Simulation summary

La6HfSc2 (Immm)
functional: DFT-HSE06
remark: doubtful: it includes the strain energy of another functional's geometry
formation enthalpy: 0.13 eV/atom

cinnabar (mercuric sulfide) (P3221), Mo_Hg, 1 in 12
functional: DFT (LDA)
remark: doubtful: it includes the strain energy of another functional's geometry
energy of substitution: 1.04 eV

Mg2CdZn2S5 (I-4m2), (100) surface, 7.8 Å film
functional: DFT-r2SCAN
EA: 3.47 eV

ordered GeS0.125Se0.25Te0.625 (Pm), neutral Se_Te (site 5 of 5), 32-atom cell
functional: DFT-HSE06
theoretical widest DOS gap near the Fermi level EF: 0.563 eV
theoretical occupied-unoccupied gap: 0.563 eV

NaLiMnS2 (P1), neutral V_Li, 30-atom cell
functional: mBEEF
theoretical widest DOS gap near the Fermi level EF: 2.283 eV
theoretical occupied-unoccupied gap: 0.000 eV

Zr2MnPt9 (P4/mmm), neutral V_Pt (site 3 of 4), 24-atom cell
functional: PBEsol+DMFT
largest long-lived d-shell local moment in the paramagnetic state: 4.087 μB
max. d-shell μ_inst: 4.163 μB

Sn2CdS3 (I4/mmm)
functional: DFT-r2SCAN
average DOS within approximately ±0.4 eV of the Fermi level: 0.058 states/eV per atom

Y4SiAs2Se (I-4m2), (100) surface, 8.6 Å film
functional: r2SCAN+D3(BJ)
remark: doubtful: it includes the strain energy of another functional's geometry
surface energy per unit area: 0.92 J m⁻²